DFT results

At the PET-MAD-S 1.6 (machine-learned potential) level, Cu21SiGe2 (space group #71) shows a bulk elastic modulus of 132 GPa.
According to PET-MAD-S 1.6 (machine-learned potential), silver copper indium telluride (AgCuIn2Te4) (space group #121) has a bulk elastic modulus of 44 GPa.